First-principles data

Lu4Ti3O12 [R-3] was studied in DFT-PBEsol, where its orientationally averaged effective hole mass (harmonic average) equals 0.874 m_0.
hcp Cu [P63/mmc] was studied in DFT-PBEsol, where its D_calc equals 9.206 g/cc, its mean nearest-neighbour distance equals 2.522 Å, its a-axis length equals 2.522 Å, its c-axis lattice parameter equals 4.163 Å and its closest interatomic contact involving copper equals 2.522 Å. In experiments on Cu (Fm-3m), the density is 8900 kg/m³ (300 K).
Within DFT-PBE, SbNbBi2Br2 [P-6m2] (remark: doubtful: it includes the strain energy of another functional's geometry) is found to have an E_f of -0.02 eV atom⁻¹.
Within DFT-PBEsol, trigonal Mg1 O4 Zn3 [No. 156] (uniaxial strain ∥ [0001]: -2%) is found to have an electron effective mass m* of 0.20 m_0.
Within DFT-PBE, trigonal Ni1 Pt1 Te2 [No. 164] (uniaxial strain ∥ [1-100]: -1.5%) is found to have an a-axis length of 4.126 Å, a c-axis lattice parameter of 5.437 Å, a D_calc of 10.42 g/cc, a mean nearest-neighbour distance of 2.684 Å, a shortest Te–neighbor distance in the first coordination shell of 2.672 Å and a largest Te–ligand distance in the first coordination shell of 2.805 Å.
Within DFT-PBE, Hf2TiN3 [P-3m1] (+4.5% biaxial strain in the (0001) plane) (remark: doubtful) is found to have a shortest N–neighbor distance in the first coordination shell of 2.243 Å.
Within WC, tetragonal Ba2 O6 Ta1 Ti1 [No. 123] (at 12 gigapascals) is found to have a density of states N(E) averaged over approximately E_F ± 0.2 eV of 0.187 states/eV per atom.
Within DFT-PBE, cubic Hf1 O6 Pb2 Ti1 [No. 225] is found to have an average volume per atom of 13.4 Å3/atom.